First-principles data

GaSe, sheet; PBE; calculated smallest direct gap 1.900 eV
Mn2ZrTiO6 in R3; HSE06; calculated smallest direct gap 3.509 eV; largest atomic spin magnetic moment 4.545 Bohr magnetons